Ca3Cu4Zn4 [Immm] / r2SCAN meta-GGA / bulk modulus 63 GPa